Simulation summary

* Zn2CaRbKSe4 (Cm): TASK theoretical energy gap 3.60 eV
* HfMo2O8 (hafnium molybdate) (P-3m1), biaxially strained by -2.4% in the (0001) plane: r2SCAN+D3(BJ) lowest ω_opt(Γ) (< 0 if imaginary) -38.12 cm-1